DFT results

- WAlO4 in Cmmm, (100) surface, 15.9 Å film: HSE calculated band gap 0.0 eV
- PdRhRu12 in P2/m: WC calculated band gap 0.0 eV
- In₄Rh₅Zr in P4/mmm, tetragonal: HSE calculated band gap 0.0 eV
- Cd₅OS₄ in I4̄m2, tetragonal, (100) face, 8.1 Å slab: r²SCAN+D3(BJ) (remark: doubtful: the cells may differ in a second way, such as a distortion that only some of them made, so their differences needn't come from the stated change) calculated band gap 1.6 eV
- KClF₂ in R3̄m, rhombohedral, (112̄0) face, 8.6 Å slab: r²SCAN calculated band gap 3.7 eV
- Ni₂V₄P₃, thin (010)-oriented layer, t_film ≈ 10 Å, surface ∥ parent {10-10}_hex, Ta replacing the outermost V: r²SCAN calculated band gap 0.0 eV
- Ta4Ru in I4/m, (110) surface, 5.1 Å film: r²SCAN calculated band gap 0.0 eV
- ordered Zr₀.₅Ti₀.₅I₂.₅Br₀.₅ in Cm, monoclinic: optB88-vdW calculated band gap 0.0 eV